{"formula": "vapor-phase protolysis InCp + CH3CH2OH → In(CH3CH2O) + C5H6", "xc": "transition-state theory with Eckart tunneling on r2SCAN-D4//ωB97X-D3(BJ)", "remark": "the same calculation in ωB97M-V missed its lab check on rates", "log10 of the high-pressure-limit rate constant (cm³ molecule⁻¹ s⁻¹) at 100 °C": -19.5, "log10 of the high-pressure-limit rate constant (cm³ molecule⁻¹ s⁻¹) at 200 °C": -18.3, "log10 of the high-pressure-limit rate constant (cm³ molecule⁻¹ s⁻¹) at 300 °C": -17.6, "log10 of the high-pressure-limit rate constant (cm³ molecule⁻¹ s⁻¹) at 400 °C": -17.0}
{"formula": "gas-phase proton-transfer reaction WO(OH)F3 + H2O → WO(OH)2F2 + HF", "xc": "transition-state theory with Eckart tunneling on ωB97M-V//ωB97X-D3(BJ)", "remark": "this method missed its lab check on rates", "log10 of the high-pressure-limit rate constant (cm³ molecule⁻¹ s⁻¹) at 100 °C": -15.5, "log10 of the high-pressure-limit rate constant (cm³ molecule⁻¹ s⁻¹) at 200 °C": -15.3, "log10 of the high-pressure-limit rate constant (cm³ molecule⁻¹ s⁻¹) at 300 °C": -15.1, "log10 of the high-pressure-limit rate constant (cm³ molecule⁻¹ s⁻¹) at 400 °C": -15.0}
{"formula": "the gas-phase abstraction Ru(MeCp)2 + OH → Ru(cyclo[C(CH2)CHCHCHCH])(MeCp) + H2O", "xc": "transition-state theory with Eckart tunneling on r2SCAN-D4//ωB97X-D3(BJ)", "remark": "not checked against measurements; overstated, as the saddle lies below the reactants", "log10 of the high-pressure-limit rate constant (cm³ molecule⁻¹ s⁻¹) at 100 °C": -9.3, "log10 of the high-pressure-limit rate constant (cm³ molecule⁻¹ s⁻¹) at 200 °C": -9.5, "log10 of the high-pressure-limit rate constant (cm³ molecule⁻¹ s⁻¹) at 300 °C": -9.8, "log10 of the high-pressure-limit rate constant (cm³ molecule⁻¹ s⁻¹) at 400 °C": -10.2}
{"formula": "gas-phase protolysis NbCp(CO)4 + HCl → NbCl(CO)4 + CpH", "xc": "transition-state theory with Eckart tunneling on r2SCAN-D4//ωB97X-D3(BJ)", "remark": "the same calculation in ωB97M-V missed its lab check on rates; a lower saddle may exist", "log10 of the high-pressure-limit rate constant (cm³ molecule⁻¹ s⁻¹) at 100 °C": -32.0, "log10 of the high-pressure-limit rate constant (cm³ molecule⁻¹ s⁻¹) at 200 °C": -28.0, "log10 of the high-pressure-limit rate constant (cm³ molecule⁻¹ s⁻¹) at 300 °C": -25.4, "log10 of the high-pressure-limit rate constant (cm³ molecule⁻¹ s⁻¹) at 400 °C": -23.6}
{"formula": "gas-phase proton-transfer reaction TiCl4 + PH3 → Ti(PH2)Cl3 + HCl", "xc": "transition-state theory with Eckart tunneling on PBE0-D3(BJ)//ωB97X-D3(BJ)", "remark": "the same calculation in ωB97M-V missed its lab check on rates", "log10 of the high-pressure-limit rate constant (cm³ molecule⁻¹ s⁻¹) at 100 °C": -31.4, "log10 of the high-pressure-limit rate constant (cm³ molecule⁻¹ s⁻¹) at 200 °C": -27.5, "log10 of the high-pressure-limit rate constant (cm³ molecule⁻¹ s⁻¹) at 300 °C": -24.8, "log10 of the high-pressure-limit rate constant (cm³ molecule⁻¹ s⁻¹) at 400 °C": -22.9}
{"formula": "gas-phase proton-transfer reaction Hf(CH3O)4 + CH3CH2OH → Hf(CH3CH2O)(CH3O)3 + CH3OH", "xc": "transition-state theory with Eckart tunneling on PW6B95-D3(BJ)//ωB97X-D3(BJ)", "remark": "the same calculation in ωB97M-V missed its lab check on rates; overstated, as the saddle lies below the reactants", "log10 of the high-pressure-limit rate constant (cm³ molecule⁻¹ s⁻¹) at 100 °C": -13.6, "log10 of the high-pressure-limit rate constant (cm³ molecule⁻¹ s⁻¹) at 200 °C": -13.8, "log10 of the high-pressure-limit rate constant (cm³ molecule⁻¹ s⁻¹) at 300 °C": -13.9, "log10 of the high-pressure-limit rate constant (cm³ molecule⁻¹ s⁻¹) at 400 °C": -13.9}
{"formula": "the gas-phase abstraction Hf(CH3O)4 + CH3 → Hf(CH3O)3(HCHO) + CH4", "xc": "transition-state theory with Eckart tunneling on PW6B95-D3(BJ)//ωB97X-D3(BJ)", "remark": "not checked against measurements", "log10 of the high-pressure-limit rate constant (cm³ molecule⁻¹ s⁻¹) at 100 °C": -16.4, "log10 of the high-pressure-limit rate constant (cm³ molecule⁻¹ s⁻¹) at 200 °C": -15.7, "log10 of the high-pressure-limit rate constant (cm³ molecule⁻¹ s⁻¹) at 300 °C": -15.2, "log10 of the high-pressure-limit rate constant (cm³ molecule⁻¹ s⁻¹) at 400 °C": -14.7}
{"formula": "gas-phase ligand exchange Rh(Me-amd)(CO)2 + Zn(C2H5)2 → Rh(C2H5)(CO)2 + Zn(Me-amd)(C2H5)", "case": "Me-amd: N,N'-dimethylacetamidinate", "xc": "transition-state theory with Eckart tunneling on PBE0-D3(BJ)//ωB97X-D3(BJ)", "remark": "not checked against measurements; overstated, as the saddle lies below the reactants", "log10 of the high-pressure-limit rate constant (cm³ molecule⁻¹ s⁻¹) at 100 °C": -16.7, "log10 of the high-pressure-limit rate constant (cm³ molecule⁻¹ s⁻¹) at 200 °C": -16.7, "log10 of the high-pressure-limit rate constant (cm³ molecule⁻¹ s⁻¹) at 300 °C": -16.6, "log10 of the high-pressure-limit rate constant (cm³ molecule⁻¹ s⁻¹) at 400 °C": -16.5}
{"formula": "the gas-phase protolysis WH2Cp2 + HBr → WHCp2Br + H2", "xc": "transition-state theory with Eckart tunneling on PBE0-D3(BJ)//ωB97X-D3(BJ)", "remark": "the same calculation in ωB97M-V missed its lab check on rates", "log10 of the high-pressure-limit rate constant (cm³ molecule⁻¹ s⁻¹) at 100 °C": -26.0, "log10 of the high-pressure-limit rate constant (cm³ molecule⁻¹ s⁻¹) at 200 °C": -23.2, "log10 of the high-pressure-limit rate constant (cm³ molecule⁻¹ s⁻¹) at 300 °C": -21.3, "log10 of the high-pressure-limit rate constant (cm³ molecule⁻¹ s⁻¹) at 400 °C": -20.0}
{"formula": "gas-phase proton-transfer reaction AlH(CH3)2 + PH3 → AlH(CH3)(PH2) + CH4", "xc": "transition-state theory with Eckart tunneling on CCSD(T)//ωB97X-D3(BJ)", "remark": "the same calculation in ωB97M-V missed its lab check on rates", "log10 of the high-pressure-limit rate constant (cm³ molecule⁻¹ s⁻¹) at 100 °C": -26.5, "log10 of the high-pressure-limit rate constant (cm³ molecule⁻¹ s⁻¹) at 200 °C": -23.8, "log10 of the high-pressure-limit rate constant (cm³ molecule⁻¹ s⁻¹) at 300 °C": -21.9, "log10 of the high-pressure-limit rate constant (cm³ molecule⁻¹ s⁻¹) at 400 °C": -20.6}
{"formula": "gas-phase proton-transfer reaction W(CH3O)2Br3 + CH3OH → W(CH3O)3Br2 + HBr", "xc": "transition-state theory with Eckart tunneling on ωB97M-V//ωB97X-D3(BJ)", "remark": "this method missed its lab check on rates; overstated, as the saddle lies below the reactants; strong spin-orbit coupling is left out", "log10 of the high-pressure-limit rate constant (cm³ molecule⁻¹ s⁻¹) at 100 °C": -14.0, "log10 of the high-pressure-limit rate constant (cm³ molecule⁻¹ s⁻¹) at 200 °C": -14.2, "log10 of the high-pressure-limit rate constant (cm³ molecule⁻¹ s⁻¹) at 300 °C": -14.2, "log10 of the high-pressure-limit rate constant (cm³ molecule⁻¹ s⁻¹) at 400 °C": -14.2}
{"formula": "gas-phase protolysis Cu(iPr-amd) + (CH3)2NNH2 → Cu(CH3N(CH3)NH) + HiPr-amd", "case": "HiPr-amd: N,N'-diisopropylacetamidine, iPr-amd: N,N'-diisopropylacetamidinate", "xc": "transition-state theory with Eckart tunneling on PBE0-D3(BJ)//ωB97X-D3(BJ)", "remark": "the same calculation in ωB97M-V missed its lab check on rates; in ωB97M-V at 300 °C it's limited by the products' separation, so only an upper bound; overstated, as the saddle lies below the reactants", "log10 of the high-pressure-limit rate constant (cm³ molecule⁻¹ s⁻¹) at 100 °C": -14.1, "log10 of the high-pressure-limit rate constant (cm³ molecule⁻¹ s⁻¹) at 200 °C": -12.9, "log10 of the high-pressure-limit rate constant (cm³ molecule⁻¹ s⁻¹) at 300 °C": -12.2, "log10 of the high-pressure-limit rate constant (cm³ molecule⁻¹ s⁻¹) at 400 °C": -11.6}
{"formula": "the gas-phase insertion SiCl4 + GeH2 → GeH2ClSiCl3", "xc": "transition-state theory with Eckart tunneling on PW6B95-D3(BJ)//ωB97X-D3(BJ)", "remark": "the same calculation in ωB97M-V missed its lab check on rates; may be far slower at low pressure", "log10 of the high-pressure-limit rate constant (cm³ molecule⁻¹ s⁻¹) at 100 °C": -14.2, "log10 of the high-pressure-limit rate constant (cm³ molecule⁻¹ s⁻¹) at 200 °C": -14.0, "log10 of the high-pressure-limit rate constant (cm³ molecule⁻¹ s⁻¹) at 300 °C": -13.9, "log10 of the high-pressure-limit rate constant (cm³ molecule⁻¹ s⁻¹) at 400 °C": -13.8}
{"formula": "gas-phase proton-transfer reaction SiH(CH3)3 + CH3SH → SiH(CH3)2(SCH3) + CH4", "xc": "transition-state theory with Eckart tunneling on CCSD(T)//ωB97X-D3(BJ)", "remark": "the same calculation in ωB97M-V missed its lab check on rates", "log10 of the high-pressure-limit rate constant (cm³ molecule⁻¹ s⁻¹) at 100 °C": -45.5, "log10 of the high-pressure-limit rate constant (cm³ molecule⁻¹ s⁻¹) at 200 °C": -38.9, "log10 of the high-pressure-limit rate constant (cm³ molecule⁻¹ s⁻¹) at 300 °C": -34.6, "log10 of the high-pressure-limit rate constant (cm³ molecule⁻¹ s⁻¹) at 400 °C": -31.5}
{"formula": "the gas-phase silylation Pt(CH3)2(cod) + SiHCl3 → Pt(SiCl3)(CH3)(cod) + CH4", "case": "cod: 1,5-cyclooctadiene", "xc": "transition-state theory with Eckart tunneling on r2SCAN-D4//ωB97X-D3(BJ)", "remark": "not checked against measurements", "log10 of the high-pressure-limit rate constant (cm³ molecule⁻¹ s⁻¹) at 100 °C": -24.6, "log10 of the high-pressure-limit rate constant (cm³ molecule⁻¹ s⁻¹) at 200 °C": -22.8, "log10 of the high-pressure-limit rate constant (cm³ molecule⁻¹ s⁻¹) at 300 °C": -21.6, "log10 of the high-pressure-limit rate constant (cm³ molecule⁻¹ s⁻¹) at 400 °C": -20.8}
{"formula": "reaction SiF4(g) + SiH2Cl2(g) → SiHCl2SiF3(g) + HF(g)", "xc": "transition-state theory with Eckart tunneling on ωB97M-V//ωB97X-D3(BJ)", "remark": "not checked against measurements", "log10 of the high-pressure-limit rate constant (cm³ molecule⁻¹ s⁻¹) at 100 °C": -56.1, "log10 of the high-pressure-limit rate constant (cm³ molecule⁻¹ s⁻¹) at 200 °C": -47.2, "log10 of the high-pressure-limit rate constant (cm³ molecule⁻¹ s⁻¹) at 300 °C": -41.3, "log10 of the high-pressure-limit rate constant (cm³ molecule⁻¹ s⁻¹) at 400 °C": -37.1}
{"formula": "the gas-phase oxygen transfer Ir(Me-amd)(CO) + N2O → IrO(Me-amd)(CO) + N2", "case": "Me-amd: N,N'-dimethylacetamidinate", "xc": "transition-state theory with Eckart tunneling on PBE0-D3(BJ)//ωB97X-D3(BJ)", "remark": "the same calculation in ωB97M-V missed its lab check on rates; needs a change of spin, so may be far slower; strong spin-orbit coupling is left out; a far lower saddle may exist", "singlet-channel log₁₀[k∞(100 °C)/(cm³ molecule⁻¹ s⁻¹)]": -15.4, "singlet-channel log₁₀[k∞(200 °C)/(cm³ molecule⁻¹ s⁻¹)]": -15.2, "singlet-channel log₁₀[k∞(300 °C)/(cm³ molecule⁻¹ s⁻¹)]": -15.0, "singlet-channel log₁₀[k∞(400 °C)/(cm³ molecule⁻¹ s⁻¹)]": -14.9}
{"formula": "gas-phase proton-transfer reaction Ga(C2H5)2(CH3O) + CH3OH → Ga(C2H5)(CH3O)2 + C2H6", "xc": "transition-state theory with Eckart tunneling on PW6B95-D3(BJ)//ωB97X-D3(BJ)", "remark": "the same calculation in ωB97M-V missed its lab check on rates", "log10 of the high-pressure-limit rate constant (cm³ molecule⁻¹ s⁻¹) at 100 °C": -21.7, "log10 of the high-pressure-limit rate constant (cm³ molecule⁻¹ s⁻¹) at 200 °C": -20.3, "log10 of the high-pressure-limit rate constant (cm³ molecule⁻¹ s⁻¹) at 300 °C": -19.3, "log10 of the high-pressure-limit rate constant (cm³ molecule⁻¹ s⁻¹) at 400 °C": -18.6}
{"formula": "gas-phase insertion Ru(CH3)Cp(CO)2 + SiF2 → Ru(SiF2CH3)Cp(CO)2", "xc": "transition-state theory with Eckart tunneling on ωB97M-V//ωB97X-D3(BJ)", "remark": "this method missed its lab check on rates; one step's saddle wasn't found in DFT; may be far slower at low pressure", "log10 of the high-pressure-limit rate constant (cm³ molecule⁻¹ s⁻¹) at 100 °C": -27.1, "log10 of the high-pressure-limit rate constant (cm³ molecule⁻¹ s⁻¹) at 200 °C": -24.5, "log10 of the high-pressure-limit rate constant (cm³ molecule⁻¹ s⁻¹) at 300 °C": -22.8, "log10 of the high-pressure-limit rate constant (cm³ molecule⁻¹ s⁻¹) at 400 °C": -21.5}
{"formula": "vapor-phase conversion of RuCl2(CO)2 into RuH(CH3O)Cl2(CO)2 via CH3OH oxidative addition", "xc": "transition-state theory with Eckart tunneling on PBE0-D3(BJ)//ωB97X-D3(BJ)", "remark": "the same calculation in ωB97M-V missed its lab check on rates; may be far slower at low pressure; the pair may be trapped as a complex", "log10 of the high-pressure-limit rate constant (cm³ molecule⁻¹ s⁻¹) at 100 °C": -32.9, "log10 of the high-pressure-limit rate constant (cm³ molecule⁻¹ s⁻¹) at 200 °C": -29.0, "log10 of the high-pressure-limit rate constant (cm³ molecule⁻¹ s⁻¹) at 300 °C": -26.4, "log10 of the high-pressure-limit rate constant (cm³ molecule⁻¹ s⁻¹) at 400 °C": -24.5}
{"formula": "gas-phase formation of MoHF4 and SiHCl2F from MoF5 and SiH2Cl2 via ligand exchange", "xc": "transition-state theory with Eckart tunneling on CCSD(T)//ωB97X-D3(BJ) (ωB97X-V for some structures)", "remark": "not checked against measurements; its basis overbinds saddles with such heavy atoms, so the barrier is probably too low", "log10 of the high-pressure-limit rate constant (cm³ molecule⁻¹ s⁻¹) at 100 °C": -20.7, "log10 of the high-pressure-limit rate constant (cm³ molecule⁻¹ s⁻¹) at 200 °C": -19.5, "log10 of the high-pressure-limit rate constant (cm³ molecule⁻¹ s⁻¹) at 300 °C": -18.8, "log10 of the high-pressure-limit rate constant (cm³ molecule⁻¹ s⁻¹) at 400 °C": -18.2}
{"formula": "gas-phase formation of CrH(O)2Cl and SiCl(CH3)3 from CrO2Cl2 and SiH(CH3)3 via ligand exchange", "xc": "transition-state theory with Eckart tunneling on PW6B95-D3(BJ)//ωB97X-D3(BJ)", "remark": "not checked against measurements", "log10 of the high-pressure-limit rate constant (cm³ molecule⁻¹ s⁻¹) at 100 °C": -24.5, "log10 of the high-pressure-limit rate constant (cm³ molecule⁻¹ s⁻¹) at 200 °C": -22.5, "log10 of the high-pressure-limit rate constant (cm³ molecule⁻¹ s⁻¹) at 300 °C": -21.1, "log10 of the high-pressure-limit rate constant (cm³ molecule⁻¹ s⁻¹) at 400 °C": -20.2}
{"formula": "reaction RhCl(PF3)2(g) + SiHCl3(g) → Rh(SiCl3)(PF3)2(g) + HCl(g)", "xc": "transition-state theory with Eckart tunneling on ωB97M-V//ωB97X-D3(BJ)", "remark": "not checked against measurements; overstated, as the saddle lies below the reactants", "log10 of the high-pressure-limit rate constant (cm³ molecule⁻¹ s⁻¹) at 100 °C": -14.8, "log10 of the high-pressure-limit rate constant (cm³ molecule⁻¹ s⁻¹) at 200 °C": -14.9, "log10 of the high-pressure-limit rate constant (cm³ molecule⁻¹ s⁻¹) at 300 °C": -14.9, "log10 of the high-pressure-limit rate constant (cm³ molecule⁻¹ s⁻¹) at 400 °C": -14.9}
{"formula": "gas-phase ligand exchange TaH3Cp2 + SiH2Cl2 → TaH2Cp2Cl + SiH3Cl", "xc": "transition-state theory with Eckart tunneling on PW6B95-D3(BJ)//ωB97X-D3(BJ)", "remark": "not checked against measurements; part of the path wasn't followed, so the barrier may be higher", "log10 of the high-pressure-limit rate constant (cm³ molecule⁻¹ s⁻¹) at 100 °C": -23.6, "log10 of the high-pressure-limit rate constant (cm³ molecule⁻¹ s⁻¹) at 200 °C": -21.8, "log10 of the high-pressure-limit rate constant (cm³ molecule⁻¹ s⁻¹) at 300 °C": -20.5, "log10 of the high-pressure-limit rate constant (cm³ molecule⁻¹ s⁻¹) at 400 °C": -19.6}
{"formula": "gas-phase formation of TiH2Cl2 and SiH3Cl from TiHCl3 and SiH4 via ligand exchange", "xc": "transition-state theory with Eckart tunneling on PBE0-D3(BJ)//ωB97X-D3(BJ)", "remark": "not checked against measurements", "log10 of the high-pressure-limit rate constant (cm³ molecule⁻¹ s⁻¹) at 100 °C": -25.7, "log10 of the high-pressure-limit rate constant (cm³ molecule⁻¹ s⁻¹) at 200 °C": -23.1, "log10 of the high-pressure-limit rate constant (cm³ molecule⁻¹ s⁻¹) at 300 °C": -21.4, "log10 of the high-pressure-limit rate constant (cm³ molecule⁻¹ s⁻¹) at 400 °C": -20.2}
{"formula": "the gas-phase protolysis RhCl3 + PH3 → Rh(PH2)Cl2 + HCl", "xc": "transition-state theory with Eckart tunneling on PBE0-D3(BJ)//ωB97X-D3(BJ)", "remark": "the same calculation in ωB97M-V missed its lab check on rates; in ωB97M-V at 300 °C it's limited by collisions, so only an upper bound; a ground state's spin is unsure; needs a change of spin, so may be far slower; overstated, as the saddle lies below the reactants", "singlet-channel log₁₀[k∞(100 °C)/(cm³ molecule⁻¹ s⁻¹)]": -9.4, "singlet-channel log₁₀[k∞(200 °C)/(cm³ molecule⁻¹ s⁻¹)]": -9.3, "singlet-channel log₁₀[k∞(300 °C)/(cm³ molecule⁻¹ s⁻¹)]": -9.3, "singlet-channel log₁₀[k∞(400 °C)/(cm³ molecule⁻¹ s⁻¹)]": -9.3}
{"formula": "the gas-phase ligand exchange InHCl2 + SiH4 → InH2Cl + SiH3Cl", "xc": "transition-state theory with Eckart tunneling on r2SCAN-D4//ωB97X-D3(BJ)", "remark": "not checked against measurements", "log10 of the high-pressure-limit rate constant (cm³ molecule⁻¹ s⁻¹) at 100 °C": -23.2, "log10 of the high-pressure-limit rate constant (cm³ molecule⁻¹ s⁻¹) at 200 °C": -21.1, "log10 of the high-pressure-limit rate constant (cm³ molecule⁻¹ s⁻¹) at 300 °C": -19.6, "log10 of the high-pressure-limit rate constant (cm³ molecule⁻¹ s⁻¹) at 400 °C": -18.6}
{"formula": "gas-phase formation of SnH4 and SiH3CH3 from SnH3(CH3) and SiH4 via ligand exchange", "xc": "transition-state theory with Eckart tunneling on r2SCAN-D4//ωB97X-D3(BJ)", "remark": "not checked against measurements", "log10 of the high-pressure-limit rate constant (cm³ molecule⁻¹ s⁻¹) at 100 °C": -49.6, "log10 of the high-pressure-limit rate constant (cm³ molecule⁻¹ s⁻¹) at 200 °C": -41.8, "log10 of the high-pressure-limit rate constant (cm³ molecule⁻¹ s⁻¹) at 300 °C": -36.7, "log10 of the high-pressure-limit rate constant (cm³ molecule⁻¹ s⁻¹) at 400 °C": -33.1}
{"formula": "gas-phase proton-transfer reaction MoBr4 + HCl → MoBr3Cl + HBr", "xc": "transition-state theory with Eckart tunneling on PW6B95-D3(BJ)//ωB97X-D3(BJ)", "remark": "the same calculation in ωB97M-V missed its lab check on rates; part of the path wasn't followed, so the barrier may be higher", "log10 of the high-pressure-limit rate constant (cm³ molecule⁻¹ s⁻¹) at 100 °C": -21.1, "log10 of the high-pressure-limit rate constant (cm³ molecule⁻¹ s⁻¹) at 200 °C": -19.2, "log10 of the high-pressure-limit rate constant (cm³ molecule⁻¹ s⁻¹) at 300 °C": -17.9, "log10 of the high-pressure-limit rate constant (cm³ molecule⁻¹ s⁻¹) at 400 °C": -17.0}
{"formula": "the gas-phase protolysis SiH2F2 + H2 → SiH3F + HF", "xc": "transition-state theory with Eckart tunneling on ωB97M-V//ωB97X-D3(BJ)", "remark": "this method missed its lab check on rates", "log10 of the high-pressure-limit rate constant (cm³ molecule⁻¹ s⁻¹) at 100 °C": -45.7, "log10 of the high-pressure-limit rate constant (cm³ molecule⁻¹ s⁻¹) at 200 °C": -38.6, "log10 of the high-pressure-limit rate constant (cm³ molecule⁻¹ s⁻¹) at 300 °C": -33.9, "log10 of the high-pressure-limit rate constant (cm³ molecule⁻¹ s⁻¹) at 400 °C": -30.6}
{"formula": "gas-phase abstraction Ru(butadiene)(ethylbenzene) + F -> Ru(cyclo[C(CHCH3)CHCHCHCHCH])(CH2CHCHCH2) + HF", "case": "PhEt: ethylbenzene", "xc": "transition-state theory with Eckart tunneling on PW6B95-D3(BJ)//ωB97X-D3(BJ)", "remark": "not checked against measurements; in ωB97M-V at 300 °C it's limited by collisions, so only an upper bound; overstated, as the saddle lies below the reactants", "log10 of the high-pressure-limit rate constant (cm³ molecule⁻¹ s⁻¹) at 100 °C": -9.3, "log10 of the high-pressure-limit rate constant (cm³ molecule⁻¹ s⁻¹) at 200 °C": -9.2, "log10 of the high-pressure-limit rate constant (cm³ molecule⁻¹ s⁻¹) at 300 °C": -9.2, "log10 of the high-pressure-limit rate constant (cm³ molecule⁻¹ s⁻¹) at 400 °C": -9.2}
{"formula": "the gas-phase reaction HfCl4 + Si(OH)3(Si(OH)3) → Hf(Si(OH)3)Cl3 + SiCl(OH)3", "case": "second reactant: a molecular model of an oxygen vacancy, which is an Si-Si bond; surface modeled: silica", "xc": "transition-state theory with Eckart tunneling on PBE0-D3(BJ)//ωB97X-D3(BJ)", "remark": "not checked against measurements; the pair has a much lower bound form, so the molecule may stay on the site instead; another of the model's groups binds in the highest saddle, which may lie too low; a lower saddle may exist; the pair may be trapped as a complex", "log10 of the high-pressure-limit rate constant (cm³ molecule⁻¹ s⁻¹) at 100 °C": -24.6, "log10 of the high-pressure-limit rate constant (cm³ molecule⁻¹ s⁻¹) at 200 °C": -22.8, "log10 of the high-pressure-limit rate constant (cm³ molecule⁻¹ s⁻¹) at 300 °C": -21.6, "log10 of the high-pressure-limit rate constant (cm³ molecule⁻¹ s⁻¹) at 400 °C": -20.7}